r²SCAN+rVV10 run on Al1 K1 Na1 Ni2 Rh2 Si3 (space group No. 99) finished: E_form = -0.5 eV atom⁻¹